Simulation summary

## (101) surface of α-cristobalite SiO2 with 4.9 Q³ silanols/nm², band of the O-H stretch of OH bonded to Si (one mode per cell) at the reacting site before the step O-SiMe3* + MoO2Cl2 → O-MoO2Cl* + SiMe3Cl (earlier: SiMe3(NMe2) binds at O-H and loses NMe2 as HNMe2), lateral cell size 1.6 nm²
rev-vdW-DF2 results
remark: such values missed their lab check in r2SCAN+rVV10
harmonic normal-mode frequency: 3653 cm-1